Simulation summary

Calculations on Sc3BC3 [P4/mmm] with LDA (remark: doubtful: it includes the strain energy of another functional's geometry) yield a ΔHf of -0.57 eV per atom.
Calculations on Y4Cu4O4SeS3 [I4mm] with PBEsol yield an average electron effective mass of 0.30 m_e.
Calculations on HfInPtRh [I-4m2] with HSE06 (remark: doubtful: it includes the strain energy of another functional's geometry) yield a ΔHf of -1.00 eV per atom.
Calculations on a neutral vacancy on the Ga sublattice (V_{Ga}) (site 6 of 6) in Ga6NP5 [P3m1] (48-site supercell, all Δμ = 0 relative to the elemental phases) with PET-OMat-S (machine-learned potential) yield a formation energy of 3.77 eV.